Calculated properties

Q: What does r²SCAN give for CsIn₄I₅ (space group R3̄m)?
A: The formation energy per atom is -0.87 eV per atom.

Q: What does LDA give for BaLi₄P₂ (space group R3̄m)?
A: The hole effective mass m_h* harmonically averaged over directions is 0.446 m₀.

Task: estimate the HSE06 result for InAl₇As₇P (space group Cm).
Answer: calculated lowest direct band-gap energy E_dir 2.167 eV

Task: estimate the LDA result for HfZrO₄ (space group P4/nmm).
Answer: electron effective mass m* 0.86 m₀

Q: What does r2SCAN+D3(BJ) give for Ca₆SO₂Br₆ (space group P3̄1m) (with the lattice vectors of Ca₆SO₂Cl₆)?
A: The nearest-neighbor distance averaged over all atoms is 2.612 angstrom and the ⟨d⟩ from the Br site to its 3 NNs is 2.786 angstrom.

Task: estimate the MN15-L result for C₃H₉ISn (space group P2₁/m) (at p = 3 GPa).
Answer: calculated band-gap energy 3.85 eV

Task: estimate the r²SCAN result for Co₇Au₂ (space group P3̄1m) (with the lattice vectors of Pd₇Au₂).
Answer: N(E) within ~0.2 eV of E_F 0.866 states/eV per atom, spin polarization near E_F -68.81 % and largest local spin magnetic moment μ_spin 2.196 μ_B

Task: estimate the GGA-PBEsol result for CsNa₂AsSe₄ (space group I4̄2m).
Answer: atomic volume 31.3 Å³ per atom

Q: What does r²SCAN give for La₂Bi₂In₂O (space group I4/mmm)?
A: The C33 is 107.0 GPa, the C44 is 7.88 GPa, the VRH Poisson's ratio is 0.353, the longitudinal sound velocity v_l (polycrystalline) is 2.823 km/s, the shear sound speed (polycrystalline) is 1.346 km/s and the Debye temperature Θ_D from the average sound velocity is 145.9 K.

Q: What does LDA give for CS₂ (space group Cmce) (at p = 4 GPa)?
A: The K_0 is 32 GPa.

Q: What does GGA-PBEsol give for IrRh₂Fe₃Cu₂ (space group Fmmm)?
A: The N(E) within ~0.2 eV of E_F is 0.903 states/eV per atom, the spin polarization near E_F is -17.20 % and the largest local spin magnetic moment μ_spin is 2.840 μ_B.

Task: estimate the r²SCAN result for CuAuSn (space group I4/mmm) (+1% biaxial strain in the (001) plane).
Answer: unit-cell edge length a 4.161 angstrom, c 12.64 angstrom, mass density 11.50 g/cc, nearest-neighbor distance averaged over all atoms 2.683 angstrom, smallest first-neighbour distance of copper 2.653 angstrom and longest Cu bond length in the first coordination shell 2.943 angstrom

Task: estimate the PET-MAD-S 1.6 (machine-learned potential) result for BaZn₂ (space group C2/c).
Answer: atomic volume 25.6 Å³ per atom

Q: What does PET-OMat-S (machine-learned potential) give for CoPt₃Ni₁₂ (space group P4/mmm) (remark: without LO-TO splitting)?
A: The maximum zone-center phonon frequency (no LO-TO splitting) is 267 cm⁻¹.

Q: What does r2SCAN+D3(BJ) give for TeAs₂ (space group P3̄m1) (at p = 1 GPa)?
A: The atomic volume is 24.1 Å³ per atom.

Q: What does rVV10 give for CH₄N₂S (space group P2₁/c) (at p = 4 GPa) (remark: doubtful)?
A: The hole effective mass m_h* harmonically averaged over directions is 1.916 m₀.

Task: estimate the r²SCAN result for Mg₅S₂SeTe₂ (space group C2/m).
Answer: hole effective mass m_h* harmonically averaged over directions 0.433 m₀

Task: estimate the r²SCAN result for Cs₂Ag₂ZrSe₄ (space group P1).
Answer: atomic volume 33.6 Å³ per atom

Q: What does r²SCAN give for In₃GaP₂Bi₂ (space group Amm2)?
A: The mass density is 6.162 g/cc, the nearest-neighbor distance averaged over all atoms is 2.605 angstrom, the unit-cell edge length a is 4.351 angstrom, the b lattice parameter is 8.800 angstrom, the c is 12.59 angstrom and the ⟨d⟩ from the Bi site to its 4 NNs is 2.817 angstrom.

Q: What does HSE06 give for Cs₂NaGaBr₆ (space group Fm3̄m)?
A: The electron effective mass m* is 0.34 m₀.

Q: What does GGA-PBEsol give for Lu₂S₂Te (space group P3̄m1)?
A: The atomic volume is 24.4 Å³ per atom.

Q: What does PET-OMAD-S (machine-learned potential) give for Ba₂GaTe₄ (space group P2₁/m)?
A: The atomic volume is 35.4 Å³ per atom.

Task: estimate the MS0 result for BaAgCuBi₂ (space group P4/nmm).
Answer: formation energy per atom -0.46 eV per atom

Task: estimate the SCAN result for a freestanding sheet of SnS₂ (+1% in-plane biaxial strain).
Answer: energy difference ΔE with respect to the unstrained lattice 2.260 meV/atom and mean normal membrane stress (tension positive) 0.971 N/m